## GdYFe2O6 in Pmc21, #26
r²SCAN+U shifted to the HSE06 gap results
RI at 589 nm (along a): 2.25
n (E ∥ b, λ = 589 nm): 2.28
nc(589 nm): 2.30